With AM05, we obtain for Ta3Ti3In2 (I4mm) (remark: doubtful: it includes the strain energy of another functional's geometry) a formation energy of -0.13 eV per atom.
Calculations on Pb₅HgS₃Te₃ (P3m1, No. 156) with r2SCAN+rVV10 yield an electron effective mass of 0.34 m_0.
With rSCAN, we obtain for W₃Pt (Pm3̄n, No. 223) a density of states within about 0.2 eV of the Fermi energy of 0.880 states/eV per atom.
Calculations on FeCN₂ (P6̄m2, No. 187) with AM05 yield a magnetization M of 0.00 μB/atom.
Calculations on Hf₂Zr₂S₅Se₃ (Pm, No. 6) with GLLB-SC yield an electron effective mass of 0.51 m_0.
Calculations on Co3GaVSe8 (R3m) with PET-OMat-S (machine-learned potential) (remark: without LO-TO splitting) yield an ω_max(Γ) of 336 1/cm.
Calculations on Pt₈SbP₂ (C2/m, No. 12) with PET-OMat-S (machine-learned potential) yield a lowest zone-centre optic mode frequency (negative when imaginary) of -28.86 1/cm.
Calculations on Lu₂SnSe (R3̄m, No. 166) with AM05 yield a formation energy of -1.07 eV per atom.
Calculations on AgAlTe2 (Amm2) with PBEsol yield a calculated VBM–CBM gap of 0.00 eV. In experiments on AgAlTe2 (chalcopyrite, I-42d), the band gap is 2.35 eV.
With PBEsol, we obtain for CaS (P6₃/mmc, No. 194) an electron effective mass of 0.55 m_0.
Calculations on C18H10S2 (P21/c) with rVV10 (remark: without LO-TO splitting) yield an ω_max(Γ) of 3119 1/cm.
With PET-OMat-S (machine-learned potential), we obtain for Hf₅Ti₃Cr₆ (Pm, No. 6) a lowest zone-centre optic mode frequency (negative when imaginary) of 41.66 1/cm.
Calculations on Mn₂CoMg (F4̄3m, No. 216) with BEEF-vdW (remark: doubtful) yield a density of states within about 0.2 eV of the Fermi energy of 0.941 states/eV per atom, an avg. Fermi velocity v_F of 1.718 10⁵ m/s, a spin polarization ratio near the Fermi energy of 82.08 % and a maximum atom-resolved spin moment of 3.118 Bohr magnetons.
With PET-OMat-S (machine-learned potential), we obtain for ScTiPd₆ (P4/mmm, No. 123) a formation energy of -0.77 eV per atom.
With PBEsol, we obtain for Ti₂FeN (P6₃/mmc, No. 194) a lowest zone-centre optic mode frequency (negative when imaginary) of 44.40 1/cm.
Calculations on V₂Ta₅ (I4/mmm, No. 139) with MACE-MPA-0 (machine-learned potential) yield a cell volume per atom of 17.0 Å3/atom.
With HSE06+D3, we obtain for C₇H₈O₂Te (P1̄, No. 2) (under uniaxial strain of +1.5% in the [010] direction) a longest O bond length in the first coordination shell of 1.423 Å and a mean transverse strain ε_trans of -0.300 %.
Calculations on Pb₄SSe₂Te (C2/m, No. 12) (+1.5% (001) biaxial strain) with PET-OMAD-S (machine-learned potential) yield an energy relative to the unstrained structure of 3.080 meV/atom and an average in-plane stress (σ_xx + σ_yy)/2 (tensile > 0) of 1.054 GPa.
With rVV10, we obtain for C₆H₁₆O₄P₂ (P1̄, No. 2) a calculated E_g^dir of 3.973 eV.
With MACE-MPA-0 (machine-learned potential), we obtain for Ce2Li2O2TeS (Imma) a cell volume per atom of 18.8 Å3/atom.
Calculations on SrW₂S₆ (C2/m, No. 12) with HSEsol yield a calculated VBM–CBM gap of 1.24 eV.
Calculations on Sr2SiGeH12 (R-3m) (+2.4% biaxial strain in the (0001) plane, other dimensions held) with vdW-DF-cx yield a calculated E_g^dir of 2.085 eV.
With r2SCAN, we obtain for Rh₆SnPb (C2/m, No. 12) (Cmmm-ordered) a calculated VBM–CBM gap of 0.00 eV.
Calculations on Pb₇SnS₆Se₂ (C2/m, No. 12) (-1.5% (100) biaxial strain) with PET-OMAD-S (machine-learned potential) yield a cell volume per atom of 25.8 Å3/atom.